DFT results

Task: estimate the r2SCAN result for tetragonal TiCu2Ge (space group P4/mmm, #123).
Answer: ρλ figure of merit for basal-plane transport 11.33 10⁻¹⁶ Ω m² and ρλ product along [001] 14.27 10⁻¹⁶ Ω m²

Q: What does PBEsol give for orthorhombic TiNb2MoN4 (space group Pmm2, #25)?
A: The E_form is -1.25 eV/atom.

Q: What does HSE06 give for rhombohedral Ga3AlN3P (space group R3m, #160)?
A: The calculated bandgap is 0.95 eV.

Task: estimate the HSE06 result for monoclinic Ca2SnGeS4 (space group P2/m, #10).
Answer: calculated bandgap 1.78 eV

Task: estimate the r2SCAN result for cubic NbRu2Ti (space group Fm-3m, #225).
Answer: average DOS within approximately ±0.2 eV of the Fermi level 0.961 states/eV per atom, mean magnitude of the group velocity on the Fermi surface 3.179 10⁵ m/s, isotropically averaged Drude plasma energy 4.617 eV and ρ × λ (directional average) 10.63 10⁻¹⁶ Ω m²

Task: estimate the HSE06 result for VCu (space group Pmma) (remark: doubtful: it includes the strain energy of another functional's geometry).
Answer: E_form 0.20 eV/atom

Q: What does r2SCAN give for Rh2In3 (space group P-3m1) (at 4 GPa)?
A: The ΔV/V_0 is -2.844 %.

Q: What does PBEsol give for cubic Ag3VTe4 (space group P-43m, #215) ((110) in-plane biaxial strain of -1%)?
A: The lowest q = 0 optical phonon frequency ν_opt (minus sign if imaginary) is 34.82 cm⁻¹.

Task: estimate the MVS result for tetragonal SrCu2Te2 (space group I4/mmm, #139).
Answer: electron effective mass 0.27 m_e

Q: What does r2SCAN give for tetragonal TaBiO5 (space group P4/n, #85)?
A: The volume per atom is 13.8 Å³/atom.

Task: estimate the HSE12 result for tetragonal In5P4Sb (space group I-4m2, #119).
Answer: calculated bandgap 0.96 eV

Task: estimate the r2SCAN result for orthorhombic Ir2AgZn4 (space group Cmmm, #65).
Answer: density ρ 11.71 g/cm^3, average nearest-neighbor distance ⟨d_NN⟩ 2.562 angstrom, unit-cell edge length a 5.869 angstrom, unit cell dimension b 8.582 angstrom, c lattice constant 4.245 angstrom and average Ag-site bond length (12 nearest neighbors) 2.742 angstrom